First-principles data

| compound | symmetry | method | result |
|---|---|---|---|
| Zr<sub>4</sub>PtCu intermetallic | P4/mmm | DFT (r2SCAN) | unscreened Drude ħω_p 3.70 eV; minimum unscreened plasma energy over polarizations 2.85 eV; lowest bulk plasmon energy 15.42 eV; LSPR quality factor −ε′/ε″ (λ = 633 nm) 0.02; absorptance averaged over the solar spectrum in the opaque limit 38 %; T<sub>lum</sub> (film thickness 10 nm) 17 % |
| ZrTiNb intermetallic | C2/m | DFT (r2SCAN) | unscreened Drude ħω_p 3.43 eV; minimum unscreened plasma energy over polarizations 2.75 eV; lowest bulk plasmon energy 9.81 eV; LSPR quality factor −ε′/ε″ (λ = 633 nm) 0.20; absorptance averaged over the solar spectrum in the opaque limit 35 %; T<sub>lum</sub> (film thickness 10 nm) 20 % |
| NbRhPdAu | I-4m2 | DFT (r2SCAN) | unscreened Drude ħω_p 4.60 eV; minimum unscreened plasma energy over polarizations 4.33 eV; lowest bulk plasmon energy 10.31 eV; absorptance averaged over the solar spectrum in the opaque limit 43 %; T<sub>lum</sub> (film thickness 10 nm) 16 %; spectral extent of optical hyperbolicity 0.00 eV |
| Hf2Ir | I4/mcm | DFT (r2SCAN) | unscreened Drude ħω_p 3.55 eV; minimum unscreened plasma energy over polarizations 3.16 eV; lowest bulk plasmon energy 16.22 eV; absorptance averaged over the solar spectrum in the opaque limit 43 %; T<sub>lum</sub> (film thickness 10 nm) 26 %; spectral extent of optical hyperbolicity 0.00 eV |
| Rb<sub>3</sub>Be<sub>2</sub>F<sub>8</sub> (rubidium beryllium fluoride) | R-3m | DFT (r2SCAN) | unscreened Drude ħω_p 0.47 eV; minimum unscreened plasma energy over polarizations 0.36 eV; lowest bulk plasmon energy 0.73 eV; width of the transparency window above the plasmon 0.00 eV; absorptance averaged over the solar spectrum in the opaque limit 96 %; T<sub>lum</sub> (film thickness 10 nm) 94 % |
| La<sub>2</sub>MgRh<sub>3</sub>Ga<sub>4</sub> intermetallic | P-4m2 | DFT (r2SCAN) | unscreened Drude ħω_p 3.91 eV; minimum unscreened plasma energy over polarizations 2.34 eV; lowest bulk plasmon energy 13.57 eV; LSPR quality factor −ε′/ε″ (λ = 633 nm) 0.31; absorptance averaged over the solar spectrum in the opaque limit 36 %; T<sub>lum</sub> (film thickness 10 nm) 27 % |
| Ti<sub>4</sub>MnCo intermetallic | P4/mmm | DFT (r2SCAN) | unscreened Drude ħω_p 4.02 eV; minimum unscreened plasma energy over polarizations 3.02 eV; lowest bulk plasmon energy 16.35 eV; absorptance averaged over the solar spectrum in the opaque limit 43 %; T<sub>lum</sub> (film thickness 10 nm) 20 %; spectral extent of optical hyperbolicity 0.00 eV |
| Co7Ni2 | P-31m | DFT (r2SCAN) | unscreened Drude ħω_p 6.84 eV; lowest bulk plasmon energy 12.16 eV; LSPR quality factor −ε′/ε″ (λ = 633 nm) 0.61; absorptance averaged over the solar spectrum in the opaque limit 28 %; T<sub>lum</sub> (film thickness 10 nm) 23 %; spectral extent of optical hyperbolicity 0.00 eV |
| B₂Ru₃Tb | P6/mmm, hexagonal | DFT (r2SCAN) | unscreened Drude ħω_p 4.55 eV; minimum unscreened plasma energy over polarizations 3.99 eV; LSPR quality factor −ε′/ε″ (λ = 633 nm) 0.25; absorptance averaged over the solar spectrum in the opaque limit 38 %; T<sub>lum</sub> (film thickness 10 nm) 34 %; average interband ε₂ between 800 and 2500 nm 45 |
| Hf<sub>2</sub>Ni<sub>6</sub>Ge (hafnium nickel germanide) | P-3m1 | DFT (r2SCAN) | unscreened Drude ħω_p 3.24 eV; minimum unscreened plasma energy over polarizations 2.85 eV; lowest bulk plasmon energy 15.19 eV; LSPR quality factor −ε′/ε″ (λ = 633 nm) 0.16; absorptance averaged over the solar spectrum in the opaque limit 38 %; T<sub>lum</sub> (film thickness 10 nm) 19 % |
| Zr3Ir2Zn3 | P-62m | DFT (r2SCAN) | unscreened Drude ħω_p 3.97 eV; minimum unscreened plasma energy over polarizations 3.06 eV; lowest bulk plasmon energy 14.76 eV; LSPR quality factor −ε′/ε″ (λ = 633 nm) 0.15; absorptance averaged over the solar spectrum in the opaque limit 37 %; T<sub>lum</sub> (film thickness 10 nm) 23 % |
| Sc3Rh4Si4 | Immm | DFT (r2SCAN) | unscreened Drude ħω_p 3.31 eV; minimum unscreened plasma energy over polarizations 2.75 eV; lowest bulk plasmon energy 18.53 eV; absorptance averaged over the solar spectrum in the opaque limit 46 %; T<sub>lum</sub> (film thickness 10 nm) 25 %; spectral extent of optical hyperbolicity 0.00 eV |
| YScSn intermetallic | P4/nmm | DFT (r2SCAN) | unscreened Drude ħω_p 2.21 eV; minimum unscreened plasma energy over polarizations 2.02 eV; lowest bulk plasmon energy 13.57 eV; absorptance averaged over the solar spectrum in the opaque limit 53 %; T<sub>lum</sub> (film thickness 10 nm) 27 %; spectral extent of optical hyperbolicity 0.00 eV |
| AgAuIn<sub>2</sub> intermetallic | Amm2 | DFT (r2SCAN) | unscreened Drude ħω_p 7.60 eV; minimum unscreened plasma energy over polarizations 7.30 eV; lowest bulk plasmon energy 10.31 eV; LSPR quality factor −ε′/ε″ (λ = 633 nm) 1.2; absorptance averaged over the solar spectrum in the opaque limit 18 %; T<sub>lum</sub> (film thickness 10 nm) 18 % |
| Zr<sub>7</sub>PS<sub>12</sub> | R-3 | DFT (r2SCAN) | unscreened Drude ħω_p 1.69 eV; minimum unscreened plasma energy over polarizations 1.56 eV; lowest bulk plasmon energy 19.45 eV; absorptance averaged over the solar spectrum in the opaque limit 69 %; T<sub>lum</sub> (film thickness 10 nm) 41 %; spectral extent of optical hyperbolicity 0.00 eV |
| Ba3Au2Sn4 | C2/m | DFT (r2SCAN) | unscreened Drude ħω_p 2.19 eV; minimum unscreened plasma energy over polarizations 1.27 eV; lowest bulk plasmon energy 10.30 eV; absorptance averaged over the solar spectrum in the opaque limit 55 %; T<sub>lum</sub> (film thickness 10 nm) 37 %; spectral extent of optical hyperbolicity 0.00 eV |
| SrPd<sub>5</sub>Bi<sub>2</sub> intermetallic | Immm | DFT (r2SCAN) | unscreened Drude ħω_p 3.74 eV; minimum unscreened plasma energy over polarizations 3.55 eV; LSPR quality factor −ε′/ε″ (λ = 633 nm) 0.35; absorptance averaged over the solar spectrum in the opaque limit 41 %; T<sub>lum</sub> (film thickness 10 nm) 33 %; spectral extent of optical hyperbolicity 0.00 eV |
| AgSb<sub>2</sub>As | P4mm | DFT (r2SCAN) | unscreened Drude ħω_p 6.37 eV; minimum unscreened plasma energy over polarizations 5.39 eV; lowest bulk plasmon energy 15.49 eV; LSPR quality factor −ε′/ε″ (λ = 633 nm) 1.0; absorptance averaged over the solar spectrum in the opaque limit 19 %; T<sub>lum</sub> (film thickness 10 nm) 19 % |
| NiCu3Ga | Cmcm | DFT (r2SCAN) | unscreened Drude ħω_p 6.02 eV; minimum unscreened plasma energy over polarizations 5.30 eV; lowest bulk plasmon energy 13.07 eV; LSPR quality factor −ε′/ε″ (λ = 633 nm) 0.53; absorptance averaged over the solar spectrum in the opaque limit 31 %; T<sub>lum</sub> (film thickness 10 nm) 25 % |
| Sc<sub>3</sub>PtGa<sub>2</sub>Al<sub>3</sub> intermetallic | P-62m | DFT (r2SCAN) | unscreened Drude ħω_p 2.42 eV; minimum unscreened plasma energy over polarizations 2.14 eV; lowest bulk plasmon energy 15.51 eV; absorptance averaged over the solar spectrum in the opaque limit 47 %; T<sub>lum</sub> (film thickness 10 nm) 20 %; spectral extent of optical hyperbolicity 0.00 eV |
| Y<sub>4</sub>RuAu intermetallic | C2/c | DFT (r2SCAN) | unscreened Drude ħω_p 2.16 eV; minimum unscreened plasma energy over polarizations 2.01 eV; lowest bulk plasmon energy 11.78 eV; LSPR quality factor −ε′/ε″ (λ = 633 nm) 0.06; absorptance averaged over the solar spectrum in the opaque limit 45 %; T<sub>lum</sub> (film thickness 10 nm) 32 % |
| Y<sub>2</sub>Rh<sub>5</sub>Ga<sub>4</sub> intermetallic | Fmmm | DFT (r2SCAN) | unscreened Drude ħω_p 3.37 eV; minimum unscreened plasma energy over polarizations 2.12 eV; lowest bulk plasmon energy 12.64 eV; LSPR quality factor −ε′/ε″ (λ = 633 nm) 0.20; absorptance averaged over the solar spectrum in the opaque limit 39 %; T<sub>lum</sub> (film thickness 10 nm) 29 % |
| ScTi2N | Cmmm | DFT (r2SCAN) | unscreened Drude ħω_p 3.72 eV; minimum unscreened plasma energy over polarizations 3.16 eV; lowest bulk plasmon energy 13.74 eV; LSPR quality factor −ε′/ε″ (λ = 633 nm) 0.25; absorptance averaged over the solar spectrum in the opaque limit 46 %; T<sub>lum</sub> (film thickness 10 nm) 31 % |
| Ca<sub>2</sub>RuGa<sub>2</sub> intermetallic | Immm | DFT (r2SCAN) | unscreened Drude ħω_p 4.19 eV; minimum unscreened plasma energy over polarizations 2.67 eV; lowest bulk plasmon energy 13.47 eV; LSPR quality factor −ε′/ε″ (λ = 633 nm) 0.39; absorptance averaged over the solar spectrum in the opaque limit 44 %; T<sub>lum</sub> (film thickness 10 nm) 34 % |
| Nb<sub>2</sub>GaC (niobium gallium carbide) | R-3m | DFT (r2SCAN) | unscreened Drude ħω_p 4.93 eV; lowest bulk plasmon energy 18.30 eV; absorptance averaged over the solar spectrum in the opaque limit 43 %; T<sub>lum</sub> (film thickness 10 nm) 25 %; spectral extent of optical hyperbolicity 0.00 eV; average interband ε₂ between 800 and 2500 nm 35 |
| ThPSe | P4/nmm | DFT (r2SCAN) | unscreened Drude ħω_p 4.77 eV; minimum unscreened plasma energy over polarizations 0.92 eV; lowest bulk plasmon energy 17.32 eV; absorptance averaged over the solar spectrum in the opaque limit 54 %; T<sub>lum</sub> (film thickness 10 nm) 62 %; spectral extent of optical hyperbolicity 1.11 eV |
| Sr<sub>2</sub>CoCuN (strontium cobalt copper nitride) | P4/mmm | DFT (r2SCAN) | unscreened Drude ħω_p 3.29 eV; minimum unscreened plasma energy over polarizations 3.14 eV; absorptance averaged over the solar spectrum in the opaque limit 53 %; T<sub>lum</sub> (film thickness 10 nm) 36 %; spectral extent of optical hyperbolicity 0.00 eV; average interband ε₂ between 800 and 2500 nm 16 |
| Nb<sub>4</sub>ZnC<sub>2</sub>S | P-6m2 | DFT (r2SCAN) | unscreened Drude ħω_p 4.00 eV; minimum unscreened plasma energy over polarizations 3.63 eV; lowest bulk plasmon energy 21.35 eV; LSPR quality factor −ε′/ε″ (λ = 633 nm) 0.24; absorptance averaged over the solar spectrum in the opaque limit 41 %; T<sub>lum</sub> (film thickness 10 nm) 28 % |
| Mg<sub>3</sub>Au<sub>4</sub>Ga<sub>2</sub> intermetallic | C2/m | DFT (r2SCAN) | unscreened Drude ħω_p 6.78 eV; minimum unscreened plasma energy over polarizations 6.61 eV; lowest bulk plasmon energy 9.87 eV; LSPR quality factor −ε′/ε″ (λ = 633 nm) 0.86; absorptance averaged over the solar spectrum in the opaque limit 25 %; T<sub>lum</sub> (film thickness 10 nm) 21 % |
| Ta<sub>6</sub>RuGa intermetallic | Pm-3 | DFT (r2SCAN) | unscreened Drude ħω_p 4.00 eV; lowest bulk plasmon energy 21.03 eV; LSPR quality factor −ε′/ε″ (λ = 633 nm) 0.26; absorptance averaged over the solar spectrum in the opaque limit 34 %; T<sub>lum</sub> (film thickness 10 nm) 13 %; average interband ε₂ between 800 and 2500 nm 54 |
| La<sub>2</sub>Cu<sub>3</sub>GaSn<sub>4</sub> intermetallic | P-4m2 | DFT (r2SCAN) | unscreened Drude ħω_p 3.07 eV; minimum unscreened plasma energy over polarizations 1.52 eV; lowest bulk plasmon energy 13.18 eV; LSPR quality factor −ε′/ε″ (λ = 633 nm) 0.08; absorptance averaged over the solar spectrum in the opaque limit 39 %; T<sub>lum</sub> (film thickness 10 nm) 20 % |
| Sr<sub>2</sub>La<sub>4</sub>As<sub>3</sub>O<sub>2</sub> | I4/mmm | r2SCAN+rVV10 | unscreened Drude ħω_p 2.54 eV; minimum unscreened plasma energy over polarizations 0.24 eV; lowest bulk plasmon energy 11.76 eV; absorptance averaged over the solar spectrum in the opaque limit 65 %; T<sub>lum</sub> (film thickness 10 nm) 61 %; spectral extent of optical hyperbolicity 0.09 eV |